Calculated properties

- single Cu adatom on Cu(110) at −3% biaxial strain: GGA-PBEsol (remark: the same calculation in r2SCAN+rVV10 missed its lab check on metal adatoms) adsorption energy from the free atom (negative if bound) -3.664 eV
- single Cu adatom on the W(110) surface: r2SCAN+rVV10 (remark: this method missed its lab check on metal adatoms) adsorption energy from the free atom (negative if bound) -3.934 eV
- isolated palladium adatom on a two-layer pseudomorphic palladium film on the (0001) surface of ruthenium: GGA-PBEsol (remark: the same calculation in r2SCAN+rVV10 missed its lab check on metal adatoms; the added element's arrangement is assumed) adsorption energy from the free atom (negative if bound) -3.152 eV